First-principles data

HSEsol run on Al₇AgPt₅Ru₂ [Cm, #8], Ge replacing Al (Ge_Al) (site 4 of 7), 1-in-21 replacement (remark: doubtful: the cells may differ in a second way, such as a distortion that only some of them made, so their differences needn't come from the stated change) finished: electronic density of states near the Fermi level (within about 0.4 eV) = 0.410 states/eV per atom